| crystal | space group | method | result |
|---|---|---|---|
| trigonal Au2Pt7 | #162 | DFT-LDA | lowest zone-center optical phonon frequency (negative if imaginary) 66.24 cm^-1 |
| rhombohedral Sc2SbSe | #166 | DFT (PBEsol) | C13 61.53 GPa; C33 122.8 GPa; C44 66.56 GPa; ν_H 0.257; polycrystalline longitudinal sound velocity 5.060 km s⁻¹; polycrystalline shear wave velocity 2.892 km s⁻¹ |